Simulation summary

Calculations on Ge₂Sn (space group Imm2) with DFT-r2SCAN yield a cell volume per atom of 27 Å³ per atom.

Calculations on CoNiAs (space group P6̄2m) with TM yield a DOS within ~0.4 eV of EF of 0.821 states/eV per atom.

With DFT (LDA), we obtain for MgIn₃O (space group Pm3̄m) a formation energy per atom of -0.3 eV atom⁻¹.

With SevenNet-l3i5 (machine-learned potential), we obtain for MnSiAl (space group P42/mmc) a G_VRH of 47.81 GPa, a Young's modulus (Voigt–Reuss–Hill average) of 130.0 GPa, an elastic constant C11 of 278.4 GPa, an elastic constant C12 of 54.91 GPa, an elastic constant C13 of 121.0 GPa and an elastic constant C33 of 241.1 GPa.

With PBEsol+DMFT, we obtain for 1T-titanium diselenide (space group P3̄m1) (+3% shear, axes [11̄00] and [0001]) a largest long-lived d-shell local moment in the paramagnetic state of 0.035 Bohr magnetons, a largest instantaneous d-shell moment m_inst of 1.470 Bohr magnetons and a mass enhancement m*/m of 1.097.

Calculations on Li2Lu2STe3 (space group C2) with DFT-r2SCAN yield an εs of 7.

Calculations on Ti₂CuPb (space group P4/mmm) with DFT-HSE06 (remark: without LO-TO splitting) yield a highest-frequency Γ mode without LO–TO splitting of 277 1/cm.

Calculations on Au₂Al₂STeSe₂ (space group C2) with DFT-r2SCAN (remark: without LO-TO splitting) yield a highest-frequency Γ mode without LO–TO splitting of 398 1/cm.

With PBE0, we obtain for RbGeO₆I (space group P312) a cell volume per atom of 16 Å³ per atom.

Calculations on SrS2O6 (space group R3) with rVV10 yield an elastic constant C44 of 1.95 GPa and a Poisson's ratio from the Hill-averaged bulk and shear moduli of 0.316.

Calculations on HfSiC₂ (space group P6₃mc) with DFT-PBEsol yield a conduction-band effective mass of 0.31 m_e.

Calculations on Cs₃KLi₂P₂ (space group Pm) with DFT-HSE06 yield a conduction-band effective mass of 0.24 m_e.

With DFT-r2SCAN, we obtain for SrCuGe (space group P63/mmc) a cell volume per atom of 23 Å³ per atom.

With HISS, we obtain for Pt₂CoAl₃ (space group P4/mmm) (under uniaxial strain of +1.5% in the [110] direction) a computed VBM–CBM gap of 0.0 eV.

Calculations on zirconium tin carbide MAX phase with optB86b-vdW yield a cell volume per atom of 18 Å³ per atom.

With DFT-PBEsol, we obtain for AgMnInTe3 (space group P1) a formation energy per atom of -0.1 eV atom⁻¹.

Calculations on MgCdS2 (space group R3m) (+1% uniaxial strain along [0001]) with revTPSS yield a cell volume per atom of 24 Å³ per atom.

With DFT-r2SCAN, we obtain for MnAu₄ (space group I4/m) (with the lattice vectors of TiAu₄) an avg. NN distance rNN of 2.843 angstrom and a mean distance between the manganese site and the 12 closest atoms of 2.874 angstrom.

Calculations on Lu₃GaN (space group Pm3̄m) (with the lattice vectors of Sc₃GaN) with DFT-PBEsol yield a resistivity ρ at 300 K of 19 μΩ-cm.

With DFT-r2SCAN, we obtain for NiAu₂CuSn₂ (space group Immm) a lattice parameter a of 3.951 angstrom, a b of 4.202 angstrom, a unit-cell edge length c of 12.73 angstrom, a volumetric mass density of 11.84 g/cc, an avg. NN distance rNN of 2.673 angstrom and a smallest first-neighbour distance of nickel of 2.717 angstrom.

Calculations on Al6GaN3As4 (space group R3m) with rVV10 yield a computed VBM–CBM gap of 0.0 eV.

Calculations on NbNi₄Al₅ (space group P4/mmm) with SCAN yield a DOS within ~0.2 eV of EF of 0.371 states/eV per atom.

Calculations on Ta₄CN (space group C2/m) with DFT-PBEsol yield a Debye temperature from elastic constants of 424.1 K.

Calculations on Mg2CdZnO4 (space group P-4m2) (-0.5% uniaxial strain along [001]) with DFT-PBEsol yield a lowest ω_opt(Γ) (< 0 if imaginary) of 76.77 1/cm, a mean clamped-ion dielectric constant of 4.191 and a directionally averaged long-wavelength refractive index of 2.047.

Calculations on Li₂CdSnBr₆ (space group R3) ((101̄0) biaxial strain, ε = +1.5%) with MACE-MPA-0 (machine-learned potential) (remark: without LO-TO splitting) yield a highest-frequency Γ mode without LO–TO splitting of 211 1/cm.

Calculations on ZrTi (space group P6̄m2) (SL with (m, n) = (3, 3)) with optPBE-vdW yield a computed VBM–CBM gap of 0.0 eV.

With DFT-PBEsol, we obtain for indium(III) arsenate (space group Cmcm) an εs of 10.

Calculations on BaSrAsI (space group R3m) with optB88-vdW yield a lowest ω_opt(Γ) (< 0 if imaginary) of 57.55 1/cm.

With DFT-PBEsol, we obtain for YRu₂Cu₂C (space group P4/mmm) a cell volume per atom of 14 Å³ per atom.

Calculations on MgInAlSe₄ (space group I4̄) (+1.5% biaxial strain parallel to (110), zero out-of-plane strain) with DFT-r2SCAN yield a computed VBM–CBM gap of 2.3 eV.

Calculations on Zr2Co2Cu (space group Immm) with DFT-PBEsol (remark: without LO-TO splitting) yield a highest-frequency Γ mode without LO–TO splitting of 270 1/cm.

With DFT-PBEsol, we obtain for Co₂RuSn (space group Fm3̄m) a lowest ω_opt(Γ) (< 0 if imaginary) of 165.6 1/cm.